Relaxed structures from a DFT study of a free-standing 0.45 nm thick (100) film of OsAl (Pm-3m); 3 atomic layers, both faces Al-terminated

They can include metastable forms, forms that only their symmetry keeps from distorting, and reference structures, such as a clean host or a free molecule. Many lattices were held, and may come from another functional.

A film (2 Al and 1 Os atoms), relaxed in PBEsol:
3
Lattice="2.9976 0 0 0 2.9976 0 0 0 18" pbc="T T F"
Al 0 0 7.6
Os 1.499 1.499 9
Al 0 0 10.4

A film (2 Al and 1 Os atoms), relaxed in r2SCAN:
3
Lattice="2.9976 0 0 0 2.9976 0 0 0 18" pbc="T T F"
Al 0 0 7.612
Os 1.499 1.499 9
Al 0 0 10.388

A film (2 Al and 1 Os atoms, net moment 0.6 μB), relaxed in r2SCAN:
3
Lattice="2.9976 0 0 0 2.9976 0 0 0 18" pbc="T T F"
Al 0 0 7.612
Os 1.499 1.499 9
Al 0 0 10.388
